Simulation summary

* low-density a-InGaZnO4 (ρ = 4.75 g/cm³), O atom (bonded to 2 In and 2 Zn at 2.01 to 2.18 Å), defect-free, quenched sample 8: LAK on r2SCAN geometries (remark: such values missed their lab check; a learned potential made the glass) ¹⁷O quadrupole coupling constant (C_Q) 2.29 MHz
* amorphous multicomponent oxide with In, Ga and Zn cations in a mole ratio of 3:2:1, O atom (bonded to 2 Ga and 1 Zn; to 1 In, 2 Ga and 1 Zn without the defect; 2.39 Å from the defect) at an O vacancy holding one H (charge +1; as H on metal; the missing O was bonded to 2 In and 2 Ga; nearest metals Ga at 2.1 Å, In at 2.2 Å, In at 2.2 Å, Ga at 2.4 Å and In at 3.5 Å): HSE06 on r2SCAN geometries (remark: such values missed their lab check; a learned potential made the glass) ¹⁷O quadrupole coupling constant (C_Q) 4.00 MHz
* amorphous multicomponent oxide with In, Ga and Zn cations in a mole ratio of 1:3:6, O atom (bonded to 2 Ga and 2 Zn at 1.92 to 2.01 Å), defect-free, quenched sample 4: r2SCAN with semicore states (remark: such values missed their lab check; a learned potential made the glass) ¹⁷O quadrupole coupling constant (C_Q) 2.92 MHz
* amorphous multicomponent oxide with In, Ga and Zn cations in a mole ratio of 3:1:2, O atom (bonded to 4 In at 2.16 to 2.21 Å), defect-free, quenched sample 2: HSE06 on r2SCAN geometries (remark: such values missed their lab check; a learned potential made the glass) ¹⁷O quadrupole coupling constant (C_Q) 2.30 MHz
* amorphous form of In2O3, O atom (bonded to 4 In; 3.53 Å from the defect) at interstitial H (charge -1; as H on metal; nearest metals In at 1.8 Å, In at 2.2 Å, In at 2.8 Å, In at 3.4 Å and In at 3.5 Å): LAK on r2SCAN geometries (remark: such values missed their lab check; a learned potential made the glass; usually not the lowest form at this charge) ¹⁷O quadrupole coupling constant (C_Q) 2.53 MHz
* amorphous multicomponent oxide with In, Ga and Zn cations in a mole ratio of 10:1:1, O atom (bonded to 2 In and 1 Ga; 1.62 Å from the defect) at interstitial H (charge +1; as a hydroxyl; nearest metals Zn at 2.4 Å, In at 2.6 Å, Ga at 2.6 Å, In at 2.7 Å and In at 2.8 Å): LAK on r2SCAN geometries (remark: such values missed their lab check; a learned potential made the glass) ¹⁷O quadrupole coupling constant (C_Q) 3.37 MHz
* amorphous gallium zinc oxide with an atomic Ga:Zn ratio of 1:2, O atom (bonded to 1 Ga and 3 Zn; 2.94 Å from the defect) at an O vacancy holding one H (charge +1; as H on metal; the missing O was bonded to 2 Ga and 1 Zn; nearest metals Ga at 1.7 Å, Zn at 2.9 Å, Ga at 3.0 Å, Zn at 3.4 Å and Zn at 3.4 Å): HSE06 on r2SCAN geometries (remark: such values missed their lab check; a learned potential made the glass) ¹⁷O quadrupole coupling constant (C_Q) 2.93 MHz
* amorphous In-Zn oxide (In:Zn = 1:5), O atom (bonded to 1 In and 3 Zn; 2.84 Å from the defect) at interstitial H (charge +1; as a hydroxyl; nearest metals Zn at 2.3 Å, Zn at 2.4 Å, Zn at 2.4 Å, Zn at 2.5 Å and Zn at 2.9 Å): LAK on r2SCAN geometries (remark: such values missed their lab check; a learned potential made the glass; includes a lasting rearrangement of the glass) ¹⁷O quadrupole coupling constant (C_Q) 2.17 MHz
* amorphous multicomponent oxide with In, Ga and Zn cations in a mole ratio of 4:2:3, O atom (bonded to 3 In; 3.50 Å from the defect) at an O vacancy holding one H (charge +1; as H on metal; the missing O was bonded to 1 In, 1 Ga and 2 Zn; nearest metals Zn at 1.8 Å, Zn at 2.1 Å, In at 2.5 Å, Ga at 2.9 Å and Zn at 3.4 Å): r²SCAN (remark: such values missed their lab check; a learned potential made the glass) ¹⁷O quadrupole coupling constant (C_Q) 5.71 MHz, asymmetry η_Q of the quadrupole coupling tensor 0.25
* amorphous multicomponent oxide with In, Ga and Zn cations in a mole ratio of 3:1:1, O atom (bonded to 1 In and 2 Ga at 1.82 to 2.13 Å), defect-free, quenched sample 1: r2SCAN with semicore states (remark: such values missed their lab check; a learned potential made the glass) ¹⁷O quadrupole coupling constant (C_Q) 3.75 MHz
* amorphous multicomponent oxide with In, Ga and Zn cations in a mole ratio of 1:3:2, O atom (neighbours Ga at 1.81 Å (which has 4 O), Ga at 1.82 Å (4 O); 3.42 Å from the defect) at an O vacancy holding one H (charge -1; as H on metal; the missing O was bonded to 1 In, 1 Ga and 1 Zn; nearest metals Zn at 1.5 Å, Ga at 1.6 Å, In at 2.4 Å, Ga at 3.1 Å and Zn at 3.3 Å): LAK on r2SCAN geometries (remark: such values missed their lab check; a learned potential made the glass; the structure isn't a minimum in HSE06; metals trap two of the electrons, and in HSE06 such forms are almost never as stable as charge +1) ¹⁷O quadrupole coupling constant (C_Q) 4.55 MHz, asymmetry η_Q of the quadrupole coupling tensor 0.83
* amorphous gallium zinc oxide with an atomic Ga:Zn ratio of 1:1, O atom (bonded to 1 Ga and 3 Zn at 1.87 to 2.09 Å), defect-free, quenched sample 1: r²SCAN (remark: such values missed their lab check; a learned potential made the glass) ¹⁷O quadrupole coupling constant (C_Q) -3.63 MHz, asymmetry η_Q of the quadrupole coupling tensor 0.41
* amorphous In-Zn oxide (In:Zn = 1:3), O atom (bonded to 2 In and 1 Zn; to 2 In and 2 Zn without the defect; 2.30 Å from the defect) at an O vacancy holding two H (charge +2; as one H on metal and a hydroxyl; the missing O was bonded to 3 In and 1 Zn; nearest metals Zn at 2.1 Å, In at 2.1 Å, In at 2.2 Å, In at 2.7 Å and Zn at 2.8 Å): HSE06 on r2SCAN geometries (remark: such values missed their lab check; a learned potential made the glass; the sign means little, as η is near 1) ¹⁷O quadrupole coupling constant (C_Q) 2.90 MHz
* amorphous In-Zn oxide (In:Zn = 1:2), O atom (bonded to 1 In and 3 Zn; 3.59 Å from the defect) at an O vacancy holding two H (charge +2; as one H on metal and a hydroxyl; the missing O was bonded to 2 In and 2 Zn; nearest metals Zn at 2.0 Å, In at 2.1 Å, In at 2.6 Å, Zn at 3.0 Å and Zn at 3.0 Å): HSE06 on r2SCAN geometries (remark: such values missed their lab check; a learned potential made the glass) ¹⁷O quadrupole coupling constant (C_Q) 2.02 MHz
* amorphous indium gallium oxide with an atomic In:Ga ratio of 2:1, O atom (neighbours Ga at 1.91 Å (which has 4 O), Ga at 1.95 Å (6 O), In at 2.15 Å (4 O); 2.25 Å from the defect) at an O vacancy holding one H (charge +1; as H on metal; the missing O was bonded to 2 In and 1 Ga; nearest metals Ga at 1.9 Å, In at 2.0 Å, In at 2.1 Å, Ga at 3.4 Å and In at 3.6 Å): LAK on r2SCAN geometries (remark: such values missed their lab check; a learned potential made the glass) ¹⁷O quadrupole coupling constant (C_Q) 4.34 MHz, asymmetry η_Q of the quadrupole coupling tensor 0.28
* amorphous In-Ga-Zn oxide (In:Ga:Zn = 1:4:1), O atom (bonded to 1 In, 2 Ga and 1 Zn; 2.81 Å from the defect) at interstitial H (charge -1; as a hydroxyl; nearest metals Ga at 2.4 Å, Ga at 2.5 Å, In at 2.6 Å, Ga at 2.7 Å and In at 2.9 Å): HSE06 on r2SCAN geometries (remark: such values missed their lab check; a learned potential made the glass; metals trap two of the electrons, and in HSE06 such forms are almost never as stable as charge +1; includes a lasting rearrangement of the glass; the sign means little, as η is near 1) ¹⁷O quadrupole coupling constant (C_Q) 3.46 MHz
* amorphous multicomponent oxide with In, Ga and Zn cations in a mole ratio of 2:1:3, O atom (of a hydroxyl; neighbours Zn at 1.97 Å (which has 4 O), Ga at 2.18 Å (5 O), In at 2.26 Å (6 O); H at 1.009 Å; 1.01 Å from the defect) at interstitial H (charge -1; as a hydroxyl; nearest metals Ga at 2.4 Å, Zn at 2.5 Å, Zn at 2.5 Å, In at 2.5 Å and Zn at 2.6 Å): HSE06 on r2SCAN geometries (remark: such values missed their lab check; a learned potential made the glass; it may ionize in a larger cell; metals trap two of the electrons, and in HSE06 such forms are almost never as stable as charge +1; includes a lasting rearrangement of the glass) ¹⁷O quadrupole coupling constant (C_Q) -3.58 MHz, asymmetry η_Q of the quadrupole coupling tensor 0.65
* amorphous form of Ga2O3, O atom (bonded to 3 Ga; 3.46 Å from the defect) at an O vacancy (charge 0; the missing O was bonded to 3 Ga; nearest metals Ga at 1.2 Å, Ga at 1.9 Å, Ga at 2.5 Å, Ga at 3.3 Å and Ga at 3.4 Å): r²SCAN (remark: such values missed their lab check; a learned potential made the glass; includes a lasting rearrangement of the glass) ¹⁷O quadrupole coupling constant (C_Q) 6.22 MHz, asymmetry η_Q of the quadrupole coupling tensor 0.35
* amorphous In-Ga-Zn oxide (In:Ga:Zn = 2:1:2), O atom (bonded to 1 Ga and 2 Zn at 1.80 to 1.94 Å), defect-free, quenched sample 4: LAK on r2SCAN geometries (remark: such values missed their lab check; a learned potential made the glass; the sign means little, as η is near 1) ¹⁷O quadrupole coupling constant (C_Q) 4.51 MHz
* amorphous In-Zn oxide (In:Zn = 2:1), O atom (bonded to 3 In and 1 Zn; 3.30 Å from the defect) at interstitial H (charge -1; as a hydroxyl; nearest metals In at 2.5 Å, Zn at 2.6 Å, In at 2.7 Å, In at 2.9 Å and In at 2.9 Å): r²SCAN (remark: such values missed their lab check; a learned potential made the glass; it may ionize in a larger cell; metals trap two of the electrons, and in HSE06 such forms are almost never as stable as charge +1; includes a lasting rearrangement of the glass) ¹⁷O quadrupole coupling constant (C_Q) 2.33 MHz, asymmetry η_Q of the quadrupole coupling tensor 0.83
* amorphous multicomponent oxide with In, Ga and Zn cations in a mole ratio of 4:1:1, O atom (bonded to 3 In; 2.58 Å from the defect) at interstitial H (charge -1; as H on metal; nearest metals In at 1.8 Å, In at 2.0 Å, In at 2.4 Å, In at 3.2 Å and In at 3.6 Å): r²SCAN (remark: such values missed their lab check; a learned potential made the glass; the structure isn't a minimum in HSE06; usually not the lowest form at this charge; includes a lasting rearrangement of the glass; the sign means little, as η is near 1) ¹⁷O quadrupole coupling constant (C_Q) 4.63 MHz, asymmetry η_Q of the quadrupole coupling tensor 0.98
* amorphous multicomponent oxide with In, Ga and Zn cations in a mole ratio of 2:2:1, O atom (bonded to 2 In and 1 Ga; 3.39 Å from the defect) at interstitial H (charge -1; as a hydroxyl; nearest metals Ga at 2.7 Å, Zn at 2.7 Å, In at 2.9 Å, In at 2.9 Å and In at 3.1 Å): HSE06 on r2SCAN geometries (remark: such values missed their lab check; a learned potential made the glass; metals trap two of the electrons, and in HSE06 such forms are almost never as stable as charge +1) ¹⁷O quadrupole coupling constant (C_Q) 6.20 MHz
* amorphous indium gallium oxide with an atomic In:Ga ratio of 3:1, O atom (bonded to 2 In and 1 Ga; 2.78 Å from the defect) at interstitial H (charge +1; as a hydroxyl; nearest metals In at 2.7 Å, In at 2.8 Å, In at 2.8 Å, Ga at 3.0 Å and In at 3.2 Å): HSE06 on r2SCAN geometries (remark: such values missed their lab check; a learned potential made the glass; includes a lasting rearrangement of the glass) ¹⁷O quadrupole coupling constant (C_Q) 4.90 MHz
* amorphous multicomponent oxide with In, Ga and Zn cations in a mole ratio of 1:1:4, O atom (bonded to 1 In and 3 Zn; 2.99 Å from the defect) at an O vacancy holding one H (charge -1; as H on metal; the missing O was bonded to 1 In, 1 Ga and 1 Zn; nearest metals Ga at 2.0 Å, In at 2.1 Å, Zn at 2.4 Å, In at 3.2 Å and Zn at 3.5 Å): HSE06 on r2SCAN geometries (remark: such values missed their lab check; a learned potential made the glass; it may ionize in a larger cell; metals trap two of the electrons, and in HSE06 such forms are almost never as stable as charge +1) ¹⁷O quadrupole coupling constant (C_Q) -2.89 MHz